Compound & Space group & Theory & Remark & Effective mass of electrons [m0] \\
\hline
tetragonal NaCdP & P4/nmm, no. 129 & AK13 & - & 0.38 \\
tetragonal CsLiMgS$_2$ & I$\bar{4}$m2, no. 119 & r²SCAN & - & 0.46 \\
monoclinic Cs$_2$Au$_2$Zn$_2$Te$_3$Se & Cm, no. 8 & r2SCAN+D4 & doubtful & 0.31 \\
monoclinic PbHgBr$_2$I$_2$ & C2/m, no. 12 & rVV10 & - & 0.24 \\
Ba4SnSiO8 & Pm & GGA-PBEsol & - & 0.55 \\
tetragonal Na$_2$CdSnO$_4$ & I$\bar{4}$, no. 82 & r2SCAN+D3(BJ)-ATM & - & 0.35 \\
monoclinic VSbO$_5$ & C2/c, no. 15 & LDA+U & - & 1.65 \\
Pt2AsP3 & P21 & LAK & - & 0.19 \\